Calculated properties

Rb₂BaO₂ (space group P2₁/c)
functional: r²SCAN+rVV10
cell volume per atom: 25 Å3/atom

C14H16O2 (space group P-1)
functional: r²SCAN+rVV10
cell volume per atom: 8 Å3/atom

V₂CSb (space group P6₃/mmc)
functional: r2SCAN meta-GGA
cell volume per atom: 14 Å3/atom

BaSrNp2O6 (space group Cmmm)
functional: r²SCAN+U
cell volume per atom: 17 Å3/atom

Cu₂Co₃O₈ (space group P1̄)
functional: r²SCAN+U
cell volume per atom: 9 Å3/atom

MnRu₅Ir₆ (space group Cmmm)
functional: r2SCAN meta-GGA
cell volume per atom: 14 Å3/atom

Li₃Ce₃PaS₈ (space group R3̄m)
functional: r2SCAN meta-GGA
cell volume per atom: 24 Å3/atom

K₂NaNpF₆ (space group P2₁/c)
functional: r²SCAN+U
cell volume per atom: 17 Å3/atom